Simulation summary

1. gamma-UNa2F6: r2SCAN+U DOS effective mass md* of the conduction band 37 mₑ, effective density of states in the conduction band at room temperature 5.7e+21 cm^-3, gap to the next-higher conduction band in the same spin channel 0.05 eV, hole density-of-states effective mass 39 mₑ, effective density of states at the valence band edge at room temperature 6e+21 cm^-3, VB1–VB2 splitting in the spin channel of the VBM 0.19 eV
2. Ruddlesden-Popper ZrBa2O4 in I4/mmm: r2SCAN DOS effective mass md* of the conduction band 1.4 mₑ, effective density of states in the conduction band at room temperature 4.2e+19 cm^-3, splitting between the lowest and second-lowest conduction bands 0.25 eV, effective hole mass 2.0 mₑ, hole density-of-states effective mass 5.5 mₑ, effective density of states at the valence band edge at room temperature 3.2e+20 cm^-3
3. ReLaRb2N4 in I-4: r2SCAN DOS effective mass md* of the conduction band 0.73 mₑ, effective density of states in the conduction band at room temperature 1.6e+19 cm^-3, splitting between the lowest and second-lowest conduction bands 0.84 eV, effective hole mass 2.7 mₑ, hole density-of-states effective mass 10 mₑ, effective density of states at the valence band edge at room temperature 7.9e+20 cm^-3
4. Ta2Ba2O7 in Imma: r2SCAN DOS effective mass md* of the conduction band 0.73 mₑ, effective density of states in the conduction band at room temperature 1.6e+19 cm^-3, splitting between the lowest and second-lowest conduction bands 0.12 eV, effective hole mass 2.3 mₑ, hole density-of-states effective mass 3.8 mₑ, effective density of states at the valence band edge at room temperature 1.9e+20 cm^-3
5. HfPd2F8 in C2/m: r2SCAN DOS effective mass md* of the conduction band 15 mₑ, effective density of states in the conduction band at room temperature 1.5e+21 cm^-3, gap to the next-higher conduction band in the same spin channel 0.00 eV, effective hole mass 16 mₑ, hole density-of-states effective mass 17 mₑ, effective density of states at the valence band edge at room temperature 1.7e+21 cm^-3
6. VNa2RbCl6 in R3: r2SCAN+U+rVV10 DOS effective mass md* of the conduction band 4.2 mₑ, effective density of states in the conduction band at room temperature 2.1e+20 cm^-3, gap to the next-higher conduction band in the same spin channel 1.51 eV, exchange splitting between the conduction band minima of the two spin channels 1.22 eV, effective hole mass 13 mₑ, hole density-of-states effective mass 9.9 mₑ
7. Ag2Cs2GeS4 in Fddd: r2SCAN+rVV10 DOS effective mass md* of the conduction band 0.37 mₑ, effective density of states in the conduction band at room temperature 5.7e+18 cm^-3, splitting between the lowest and second-lowest conduction bands 0.80 eV, effective hole mass 1.7 mₑ, hole density-of-states effective mass 3.1 mₑ, effective density of states at the valence band edge at room temperature 1.4e+20 cm^-3
8. MnBa4N4 in P-1: r2SCAN DOS effective mass md* of the conduction band 1.7 mₑ, effective density of states in the conduction band at room temperature 5.7e+19 cm^-3, gap to the next-higher conduction band in the same spin channel 0.07 eV, effective hole mass 2.7 mₑ, hole density-of-states effective mass 3.3 mₑ, effective density of states at the valence band edge at room temperature 1.5e+20 cm^-3
9. CoSr2PN in P2_1/m: r2SCAN DOS effective mass md* of the conduction band 6.4 mₑ, effective density of states in the conduction band at room temperature 4.1e+20 cm^-3, gap to the next-higher conduction band in the same spin channel 0.00 eV, effective hole mass 3.6 mₑ, hole density-of-states effective mass 9.7 mₑ, effective density of states at the valence band edge at room temperature 7.6e+20 cm^-3
10. Ga7InN8 in Cm: r2SCAN DOS effective mass md* of the conduction band 0.17 mₑ, effective density of states in the conduction band at room temperature 1.7e+18 cm^-3, splitting between the lowest and second-lowest conduction bands 2.46 eV, effective hole mass 1.6 mₑ, hole density-of-states effective mass 2.4 mₑ, effective density of states at the valence band edge at room temperature 9.3e+19 cm^-3
11. Ba3Sb2O in Pbam: r2SCAN+rVV10 DOS effective mass md* of the conduction band 1.9 mₑ, effective density of states in the conduction band at room temperature 6.8e+19 cm^-3, splitting between the lowest and second-lowest conduction bands 0.00 eV, effective hole mass 0.87 mₑ, hole density-of-states effective mass 1.3 mₑ, effective density of states at the valence band edge at room temperature 3.9e+19 cm^-3
12. CuLaO2 in P6_3/mmc: r2SCAN DOS effective mass md* of the conduction band 2.5 mₑ, effective density of states in the conduction band at room temperature 1e+20 cm^-3, splitting between the lowest and second-lowest conduction bands 0.28 eV, effective hole mass 3.7 mₑ, hole density-of-states effective mass 16 mₑ, effective density of states at the valence band edge at room temperature 1.7e+21 cm^-3
13. Sn2CaRb3Br9 in P-3m1: r2SCAN+rVV10 DOS effective mass md* of the conduction band 0.45 mₑ, effective density of states in the conduction band at room temperature 7.6e+18 cm^-3, splitting between the lowest and second-lowest conduction bands 0.15 eV, effective hole mass 0.51 mₑ, hole density-of-states effective mass 0.48 mₑ, effective density of states at the valence band edge at room temperature 8.4e+18 cm^-3
14. KRb4Br5 in Immm: r2SCAN+rVV10 DOS effective mass md* of the conduction band 0.38 mₑ, effective density of states in the conduction band at room temperature 5.9e+18 cm^-3, splitting between the lowest and second-lowest conduction bands 1.20 eV, effective hole mass 3.5 mₑ, hole density-of-states effective mass 6.0 mₑ, effective density of states at the valence band edge at room temperature 3.6e+20 cm^-3
15. MoZn2MgN4 in I-42m: r2SCAN DOS effective mass md* of the conduction band 0.70 mₑ, effective density of states in the conduction band at room temperature 1.5e+19 cm^-3, splitting between the lowest and second-lowest conduction bands 0.70 eV, effective hole mass 1.1 mₑ, hole density-of-states effective mass 1.8 mₑ, effective density of states at the valence band edge at room temperature 6.1e+19 cm^-3
16. TcPdF6 in R-3: r2SCAN DOS effective mass md* of the conduction band 11 mₑ, effective density of states in the conduction band at room temperature 9.6e+20 cm^-3, gap to the next-higher conduction band in the same spin channel 0.00 eV, exchange splitting between the conduction band minima of the two spin channels 0.83 eV, effective hole mass 9.1 mₑ, hole density-of-states effective mass 6.6 mₑ
17. YCuTeS in P21/c: r2SCAN DOS effective mass md* of the conduction band 1.1 mₑ, effective density of states in the conduction band at room temperature 2.8e+19 cm^-3, splitting between the lowest and second-lowest conduction bands 1.04 eV, effective hole mass 0.63 mₑ, hole density-of-states effective mass 0.86 mₑ, effective density of states at the valence band edge at room temperature 2e+19 cm^-3
18. PdHoLaSe3 in P2_1/m: r2SCAN DOS effective mass md* of the conduction band 0.73 mₑ, effective density of states in the conduction band at room temperature 1.6e+19 cm^-3, splitting between the lowest and second-lowest conduction bands 0.25 eV, effective hole mass 0.77 mₑ, hole density-of-states effective mass 0.92 mₑ, effective density of states at the valence band edge at room temperature 2.2e+19 cm^-3
19. PdPbCs2F6 in Fm-3m: r2SCAN DOS effective mass md* of the conduction band 18 mₑ, effective density of states in the conduction band at room temperature 1.9e+21 cm^-3, gap to the next-higher conduction band in the same spin channel 0.00 eV, effective hole mass 0.93 mₑ, hole density-of-states effective mass 1.9 mₑ, effective density of states at the valence band edge at room temperature 6.5e+19 cm^-3
20. Tl2Hg3S2 in Cmmm: r2SCAN+rVV10 DOS effective mass md* of the conduction band 1.2 mₑ, effective density of states in the conduction band at room temperature 3.2e+19 cm^-3, splitting between the lowest and second-lowest conduction bands 0.68 eV, effective hole mass 0.44 mₑ, hole density-of-states effective mass 1.3 mₑ, effective density of states at the valence band edge at room temperature 3.7e+19 cm^-3
21. Dy2GeI2 in P-3m1: r2SCAN+rVV10 DOS effective mass md* of the conduction band 1.1 mₑ, effective density of states in the conduction band at room temperature 2.9e+19 cm^-3, splitting between the lowest and second-lowest conduction bands 2.56 eV, effective hole mass 0.90 mₑ, hole density-of-states effective mass 1.8 mₑ, effective density of states at the valence band edge at room temperature 6.3e+19 cm^-3
22. CaFeO3 in P-1: r2SCAN+U DOS effective mass md* of the conduction band 4.3 mₑ, effective density of states in the conduction band at room temperature 2.2e+20 cm^-3, gap to the next-higher conduction band in the same spin channel 0.19 eV, effective hole mass 5.6 mₑ, hole density-of-states effective mass 8.5 mₑ, effective density of states at the valence band edge at room temperature 6.2e+20 cm^-3
23. ReAmH9 in P6_3/mmc: r2SCAN DOS effective mass md* of the conduction band 0.45 mₑ, effective density of states in the conduction band at room temperature 7.5e+18 cm^-3, gap to the next-higher conduction band in the same spin channel 0.98 eV, exchange splitting between the conduction band minima of the two spin channels 0.46 eV, effective hole mass 1.8 mₑ, hole density-of-states effective mass 1.5 mₑ
24. Tl3CrBr6 in P21/c: r2SCAN+U+rVV10 DOS effective mass md* of the conduction band 1.4 mₑ, effective density of states in the conduction band at room temperature 4e+19 cm^-3, gap to the next-higher conduction band in the same spin channel 0.00 eV, exchange splitting between the conduction band minima of the two spin channels 1.33 eV, effective hole mass 0.98 mₑ, hole density-of-states effective mass 1.4 mₑ
25. rutile titanium dioxide: r2SCAN DOS effective mass md* of the conduction band 2.4 mₑ, effective density of states in the conduction band at room temperature 9.2e+19 cm^-3, splitting between the lowest and second-lowest conduction bands 0.00 eV, effective hole mass 2.1 mₑ, hole density-of-states effective mass 2.4 mₑ, effective density of states at the valence band edge at room temperature 9.1e+19 cm^-3; vs expt.: TiO2 (anatase, I41/amd): hole mass = 0.8 m_e
26. monoclinic perovskite bismuth manganite in C2/c: r2SCAN+U DOS effective mass md* of the conduction band 1.6 mₑ, effective density of states in the conduction band at room temperature 5.2e+19 cm^-3, gap to the next-higher conduction band in the same spin channel 0.49 eV, exchange splitting between the conduction band minima of the two spin channels 1.61 eV, effective hole mass 1.0 mₑ, hole density-of-states effective mass 1.3 mₑ
27. Ba6Ca6MgC13O39 in R3: r2SCAN DOS effective mass md* of the conduction band 3.8 mₑ, effective density of states in the conduction band at room temperature 1.8e+20 cm^-3, splitting between the lowest and second-lowest conduction bands 0.08 eV, effective hole mass 19 mₑ, hole density-of-states effective mass 7.9 mₑ, effective density of states at the valence band edge at room temperature 5.6e+20 cm^-3
28. MgNi2Fe3SbP6O24 in P1: r2SCAN+U DOS effective mass md* of the conduction band 19 mₑ, effective density of states in the conduction band at room temperature 2e+21 cm^-3, gap to the next-higher conduction band in the same spin channel 0.03 eV, exchange splitting between the conduction band minima of the two spin channels 0.04 eV, hole density-of-states effective mass 19 mₑ, effective density of states at the valence band edge at room temperature 2.1e+21 cm^-3
29. C16H14N2O3S in P-1: r2SCAN+rVV10 DOS effective mass md* of the conduction band 4.8 mₑ, effective density of states in the conduction band at room temperature 2.6e+20 cm^-3, splitting between the lowest and second-lowest conduction bands 0.08 eV, effective hole mass 12 mₑ, hole density-of-states effective mass 11 mₑ, effective density of states at the valence band edge at room temperature 9.6e+20 cm^-3
30. AlPSe2S2 in P1: r2SCAN+rVV10 DOS effective mass md* of the conduction band 0.73 mₑ, effective density of states in the conduction band at room temperature 1.6e+19 cm^-3, splitting between the lowest and second-lowest conduction bands 1.35 eV, effective hole mass 1.1 mₑ, hole density-of-states effective mass 1.5 mₑ, effective density of states at the valence band edge at room temperature 4.6e+19 cm^-3
31. Tl2NaRbBr8 in I-4: r2SCAN+rVV10 DOS effective mass md* of the conduction band 0.47 mₑ, effective density of states in the conduction band at room temperature 8.2e+18 cm^-3, splitting between the lowest and second-lowest conduction bands 0.86 eV, effective hole mass 4.0 mₑ, hole density-of-states effective mass 7.7 mₑ, effective density of states at the valence band edge at room temperature 5.4e+20 cm^-3
32. K4RhO5 in I4: r2SCAN DOS effective mass md* of the conduction band 21 mₑ, effective density of states in the conduction band at room temperature 2.5e+21 cm^-3, gap to the next-higher conduction band in the same spin channel 0.02 eV, hole density-of-states effective mass 20 mₑ, effective density of states at the valence band edge at room temperature 2.3e+21 cm^-3, VB1–VB2 splitting in the spin channel of the VBM 0.07 eV